DFT results

[r2SCAN] Mg2 Zn4 Zr1 (space group Immm): real part of the dielectric function at 633 nm = -5.3, imaginary dielectric function ε_2(633 nm) = 21
[r2SCAN] CaAg3Ga2 (space group P6/mmm): real part of the dielectric function at 633 nm = -9.4, imaginary dielectric function ε_2(633 nm) = 15
[r2SCAN] Cu2 Y3 (space group Cmmm): real part of the dielectric function at 633 nm = -5.4, imaginary dielectric function ε_2(633 nm) = 13
[r2SCAN] Mo4 Ru1 Zr9 (space group P6₃/mmc): real part of the dielectric function at 633 nm = -5.1, imaginary dielectric function ε_2(633 nm) = 29
[r2SCAN] Al2 Co1 Ir1 (space group P4/mmm): real part of the dielectric function at 633 nm = 2.1, imaginary dielectric function ε_2(633 nm) = 16
[r2SCAN] beta-palladium hydride: real part of the dielectric function at 633 nm = -6.0, imaginary dielectric function ε_2(633 nm) = 10
[r2SCAN] AgAu6Sn (space group Amm2): real part of the dielectric function at 633 nm = -17, imaginary dielectric function ε_2(633 nm) = 10
[r2SCAN] LaNiPdAl (space group P63mc): real part of the dielectric function at 633 nm = 0.19, imaginary dielectric function ε_2(633 nm) = 16
[r2SCAN] ScMgIn (space group P63/mmc): real part of the dielectric function at 633 nm = 1.1, imaginary dielectric function ε_2(633 nm) = 23
[r2SCAN] Ag1 Ca2 Ge4 Pt3 (space group P-4m2): real part of the dielectric function at 633 nm = -11, imaginary dielectric function ε_2(633 nm) = 13
[r2SCAN] YNb2Si2 (space group I4/mmm): real part of the dielectric function at 633 nm = 6.7, imaginary dielectric function ε_2(633 nm) = 25
[r2SCAN] Fe1 Pd4 (space group I4/m): real part of the dielectric function at 633 nm = -16, imaginary dielectric function ε_2(633 nm) = 26